DFT results

When Zn on Si's site next to interstitial Na in diamond cubic Si [Fd-3m] (charge 0, spin 1/2, about Cs symmetry) is calculated with PBEsol on HSE06 geometries (remark: probably depends on the cell's size), the net spin magnetization summed over all Na sites is 0.01 electrons, the net spin magnetization summed over all Si sites is 0.92 electrons and the net spin magnetization summed over all Zn sites is 0.07 electrons.